ZrTiSi2 (P-6m2) was studied in PET-OMAD-S (machine-learned potential), where its bulk modulus B equals 123 GPa.
Within DFT-PBEsol, SiGe7 (P3m1) (-1.5% uniaxial strain along [0001]) is found to have a cell length a of 4.001 angstrom, a c of 12.88 angstrom, a theoretical density of 4.987 g cm⁻³, a mean nearest-neighbour distance of 2.424 angstrom, a minimum distance from Si to its nearest neighbors of 2.381 angstrom and a longest Si bond length in the first coordination shell of 2.427 angstrom.